Simulation summary

formula	case	method	remark	result
freestanding Hf$_{0.5}$Zr$_{0.5}$O$_2$ membrane with (100) faces and 6 cation layers, derived from the polar oIII polymorph (Pca2_1)	polar axis: c, ordering: alternate Hf and Zr planes, adsorbate loading per face: 2 NH$_3$ per 26 Å²	r2SCAN+rVV10	not checked against measurements	interlayer separation Δz between cation planes 1 and 2 (plane 1 at the positive polar surface) 2.687 Å; interlayer separation Δz between cation planes 2 and 3 (plane 1 at the positive polar surface) 2.645 Å; interlayer separation Δz between cation planes 3 and 4 (plane 1 at the positive polar surface) 2.634 Å; interlayer separation Δz between cation planes 4 and 5 (plane 1 at the positive polar surface) 2.635 Å; interlayer separation Δz between cation planes 5 and 6 (plane 1 at the positive polar surface) 2.640 Å
Rh(acac)3(ads) on Rh(211)	acac: acetylacetonate	rev-vdW-DF2	-	ΔZPVE on adsorption -0.05 eV; Bader charge on the adsorbate (net) -0.07 e; ΔWF on adsorption, 1.78 nm² per adsorbate -1.33 eV; highest harmonic vibrational frequency of the adsorbate 3116 cm^-1
single-silanol-terminated (101) surface of α-cristobalite SiO$_2$ with a hydroxyl density of 4.9 nm⁻²	etch step (*O)2SiF2 + MeOH(g) → (*O)SiF2(OCH3) + *OH (MeOH breaking the Si-O back bond; once the site has reacted with 1 HF), 1.63 nm² surface cell	RPBE//r2SCAN+rVV10	r2SCAN+rVV10 missed its lab check on barriers; a higher saddle may lie on the way	activation energy from the adsorbed state 1.61 eV; relative TS energy (separated reactants = 0) 1.22 eV; reverse barrier 0.63 eV
Si(111) with one Br bonded to every outermost Si atom	etch step (*Si)3SiBr + Br2(g) → (*Si)2SiBr2 + *SiBr (Br2 breaking the Si-Si back bond), 1.15 nm² surface cell	r2SCAN+rVV10	not checked against measurements	binding energy of the reactant on the surface before reaction (negative if bound) -0.23 eV
amorphous multicomponent oxide with In, Ga and Zn cations in a mole ratio of 3:1:2	O atom (bonded to 3 In at 2.11 to 2.15 Å), quenched sample no. 4, free of defects	r2SCAN	such values missed their lab check; a learned potential made the glass	C_Q(¹⁷O) 5.21 MHz; electric field gradient asymmetry parameter 0.46
pair of neutral Rb and Sr atoms in vacuum	lowest state identified, negative values mean the strontium end is negative	scalar-relativistic r2SCAN	-	μ at 0.7 Å separation -0.52 D; μ at 0.8 Å separation -0.56 D; μ at 0.9 Å separation -0.44 D; μ at 1 Å separation -0.17 D; μ at 1.1 Å separation -0.17 D; μ at 1.2 Å separation -0.33 D
ZrO$_2$ in the polar orthorhombic Pca2_1 structure with Gd replacing 3.12% and Ga replacing 3.12% of the cations, charge-balanced by vacancies on 1.56% of the O sites	fully relaxed (zero stress), one Zr$_{30}$GdGaO$_{63}$ SQS realization, single ferroelectric domain, Voigt axes 1 ∥ long lattice vector and 3 ∥ P counted from fluorite	r2SCAN+rVV10	not checked against measurements	piezoelectric strain constant d$_{33}$ -2.1 pm/V; piezoelectric strain constant d$_{31}$ -0.6 pm/V; piezoelectric strain constant d$_{32}$ -3.5 pm/V; piezoelectric strain constant d$_{15}$ -0.9 pm/V; piezoelectric strain constant d$_{24}$ 12.3 pm/V; effective piezoelectric coefficient d33,f of a clamped film along c -3.53 pm/V
the reaction CH3O* → HCHO* + H* on Co(0001)	-	r2SCAN+rVV10//rev-vdW-DF2	the same calculation in rev-vdW-DF2 missed its lab check	intrinsic activation energy of the surface step, from the adsorbed reactant 0.94 eV
bare C54-TiSi2(001)	(cyclopentadienyl)tris(dimethylamido)hafnium adsorbed, 1.57 nm² cell	transition-state theory on r2SCAN+rVV10	not checked against measurements; the adsorbed molecule has a nearly broken bond; the slab has a lower form	Arrhenius activation energy of molecular desorption at 250 °C 2.26 eV; log10 of the frequency factor for molecular desorption in s⁻¹ at 250 °C 22.0; log10 of the molecular desorption rate constant in s⁻¹ at 150 °C -4.9; log10 of the molecular desorption rate constant in s⁻¹ at 250 °C 0.3; log10 of the molecular desorption rate constant in s⁻¹ at 350 °C 3.7; log10 of the molecular desorption rate constant in s⁻¹ at 450 °C 6.2
AlCl* on Mo(321)	surface cell area 1.11 nm²	r2SCAN+rVV10//rev-vdW-DF2	not checked against measurements	mean adsorption energy per adsorbate at 0.9 per nm² (negative values mean binding) -4.20 eV; mean adsorption energy per adsorbate at 1.8 per nm² (negative values mean binding) -4.21 eV; mean adsorption energy per adsorbate at 2.7 per nm² (negative values mean binding) -4.21 eV; mean adsorption energy per adsorbate at 3.6 per nm² (negative values mean binding) -4.20 eV; mean adsorption energy per adsorbate at 5.4 per nm² (negative values mean binding) -3.85 eV
the gas-phase reaction Ni(iPr-dad)2 → Ni(CH3CH(CH3)NCHCHNCHCH3)(iPr-dad) + CH3	iPr-dad: 1,4-diisopropyl-1,4-diazabutadiene	a collision-limit estimate on PBE0-D3(BJ) with Lindemann falloff	not checked against measurements; a ground state's spin is unsure	lg(k$_{upper}$ / s⁻¹) at 300 °C, 100 Pa of N$_2$ -0.5
rutile-type TiO$_2$	C2/m film in (111) orientation, strained -0.5% along both in-plane directions	PBEsol	not checked against measurements; its symmetry isn't settled	lowest zone-center optical phonon frequency of the 24-atom cell without LO-TO splitting 8 cm^-1; maximum zone-center optical frequency ω$_{max}$ for the 24-atom cell excluding LO-TO splitting 803 cm^-1
uncovered TiN(100) compared with amorphous SiO$_2$ having an OH density of 4.1 nm⁻²	initial uptake of RuO4 after the inhibitor butyl(dimethylamino)dimethylsilane (100 Pa; a full layer wherever it stays), precursor supplied at 10 Pa	transition-state theory on optB88-vdW//r2SCAN+rVV10 (no better than guessing on published processes)	r2SCAN+rVV10 missed its lab check on sticking probabilities; first steps on ideal surfaces, not a film's selectivity; one patch of a glass that a learned potential made; the slab has a lower form; this approach missed its lab check on selectivity; uptake on SiO2 may be too high; uptake on TiN(100) may be too high	orders of magnitude in uptake-rate ratio, TiN(100) over SiO$_2$, at 150 °C 7.4; orders of magnitude in uptake-rate ratio, TiN(100) over SiO$_2$, at 250 °C 7.4
m-ZrO$_2$(-111) hydroxylated with 4.5 bridging OH nm⁻²	reaction O-H* + Ru(EtCp)2 → O-Ru(EtCp)* + EtCpH (Ru(EtCp)2 = bis(ethylcyclopentadienyl)ruthenium) at a full inhibitor layer of acetic acid (bound by AcOH + OH* → C2H3O2* + H2O; 4.5 per nm²), less one molecule per cell,, 1.33 nm² supercell	optB88-vdW//r2SCAN+rVV10	not checked against measurements	E$_{TS}$ − E(separated reactants) 1.58 eV; activation barrier from the adsorbed state 2.88 eV; E$_{TS}$(inhibited) − E$_{TS}$(uninhibited), each at its best site 1.04 eV; ΔE$_r$ for forming the adsorbed products from the non-interacting reactants 0.74 eV; overall energy change of reaction from isolated reactants to isolated products 1.32 eV
CH$_3$C(C)C(CH)CH$_3$(ads) on Ru(10-11)	-	rev-vdW-DF2	-	shortest C-Ru distance (adsorbate C, surface Ru) 2.04 Å; maximum C–C bond distance in the adsorbate 1.51 Å
Nb_4/ML-WSe$_2$ (ML = monolayer)	not reacted with the substrate	r2SCAN+rVV10	this method missed its lab check	energy of the heaped or upright form less the flat-lying form -0.18 eV